Simulation summary

Calculations on an In atom (bonded to 5 O; 3.74 Å from the defect) at interstitial H (charge -1; as a hydroxyl; nearest metals Ga at 2.5 Å, In at 2.7 Å, Zn at 3.0 Å, In at 3.4 Å and In at 3.5 Å) in a-InGaZnO4 (cooling rate 270 K/ps) with r²SCAN (remark: not checked against measurements; a learned potential made the glass; it may ionize in a larger cell; metals trap two of the electrons, and in HSE06 such forms are almost never as stable as charge +1; without the cell's charged background, about 0.2 eV higher per unit of positive charge; with the core hole its sign may differ) yield an In 1s binding energy shift in the initial-state approximation, relative to the In mean in the pristine film of -0.23 eV and a change in the atom's initial-state In 1s binding energy on introducing the defect of -0.42 eV.